Computed values

With r2SCAN, we obtain for Ag6Ga5In (C2/m) a nearest neighbours (Ag–Ga) of 2.69 Å and a nearest neighbours (Ag–In) of 2.83 Å.
With r²SCAN+rVV10, we obtain for Br2PdSe2 (C2/m) a nearest neighbours (Se–Se) of 2.36 Å and a nearest neighbours (Pd–Br) of 2.47 Å.
Calculations on O4Pt3Sr (Pm-3n) with r2SCAN yield a nearest neighbours (Pt–O) of 2.08 Å and a nearest neighbours (Sr–O) of 2.54 Å.
Calculations on O12PtY6 (R-3) with r2SCAN yield a nearest neighbours (Pt–O) of 1.97 Å and a nearest neighbours (Y–O) of 2.19 Å.
Calculations on CsCePdCl6 (C2) with r²SCAN+U yield a nearest neighbours (Pd–Cl) of 2.31 Å, a nearest neighbours (Ce–Cl) of 2.68 Å and a nearest neighbours (Cs–Cl) of 3.49 Å.
Calculations on As6CoRu (C2/m) with r2SCAN yield a nearest neighbours (Co–As) of 2.35 Å and a nearest neighbours (Ru–As) of 2.42 Å.
With r2SCAN, we obtain for CoLa2NPt (P4/mmm) a nearest neighbours (Co–N) of 1.83 Å, a nearest neighbours (La–N) of 2.60 Å and a nearest neighbours (La–Pt) of 3.18 Å.
With r2SCAN, we obtain for Ba2PPd3 (Pmm2) a nearest neighbours (Pd–P) of 2.35 Å, a nearest neighbours (Pd–Pd) of 2.67 Å and a nearest neighbours (Ba–Pd) of 3.28 Å.